First-principles data

[AM05] Au, +2% [110] uniaxial strain: average DOS within approximately ±0.2 eV of the Fermi level = 0.283 states/eV per atom, mean Fermi velocity ⟨vF⟩ = 13.41 10⁵ m/s, polarization-averaged intraband plasma energy = 8.956 eV, product of resistivity and electron mean free path, averaged over directions = 8.351 10⁻¹⁶ Ω m², longitudinal stress in uniaxial tension (+) or compression (−) = 1.554 GPa; vs measured: unstrained Au (Fm-3m): plasma energy 8.6 eV (Drude fit to optical data)
[HSE] ZrVNb2N4 (space group Pmm2) (remark: doubtful: it includes the strain energy of another functional's geometry): ΔEf = -1.28 eV/atom
[SCAN+rVV10] 1T-PtS₂, -3% biaxial strain parallel to (101̄0): E_strained − E_unstrained = 12.88 meV/atom, mean in-plane stress (negative in compression) = -3.490 GPa
[MS1] Mo1 Ni1 (space group Pmma): mean atomic volume = 12.8 Å^3/atom